DFT results

1. La$_2$Fe$_4$AsPN$_2$ in Amm2, no. 38: SCAN density of states N(E) averaged over approximately E$_F$ ± 0.4 eV 0.525 states/eV per atom, degree of spin polarisation around E$_F$ -34.25 %, largest on-site spin moment 2.964 Bohr magnetons
2. RuAl$_5$ in I4/mcm, no. 140: DFT-PBEsol density of states N(E) averaged over approximately E$_F$ ± 0.4 eV 0.453 states/eV per atom
3. Ti6PdSn in Pm-3, W substituting for Ti, 1 in 24: DFT-HSE06 density of states N(E) averaged over approximately E$_F$ ± 0.4 eV 0.624 states/eV per atom
4. Pd2NiAu in P4/mmm, Ag substituting for Au, 25% Ag: HSE12s density of states N(E) averaged over approximately E$_F$ ± 0.4 eV 0.225 states/eV per atom, degree of spin polarisation around E$_F$ -18.26 %, total spin magnetic moment of the cell 7.507 Bohr magnetons, largest on-site spin moment 1.701 Bohr magnetons
5. Ca$_2$Ni$_3$GaSi$_4$ in C222, no. 21, palladium dopant on a nickel site (Pd$_\text{Ni}$) (4-fold site), 1/9 substitution: mBEEF density of states N(E) averaged over approximately E$_F$ ± 0.4 eV 0.368 states/eV per atom
6. Y$_2$Cu$_2$GeSn in P3m1, no. 156, neutral tin-site vacancy (V$_\text{Sn}$), 24-atom supercell: BEEF-vdW density of states N(E) averaged over approximately E$_F$ ± 0.4 eV 0.394 states/eV per atom
7. NaSr$_2$Ta$_3$O$_9$ in P$\bar{3}$m1, no. 164, neutral strontium-on-tantalum antisite (Sr$_\text{Ta}$) (site 1 of 2), 45-atom supercell: DFT-r2SCAN (remark: doubtful: the average over energy may be far from the value at the Fermi level itself, and can even change the other way) density of states N(E) averaged over approximately E$_F$ ± 0.4 eV 0.135 states/eV per atom
8. BaWO3 in Pm-3m: DFT-r2SCAN density of states N(E) averaged over approximately E$_F$ ± 0.4 eV 0.350 states/eV per atom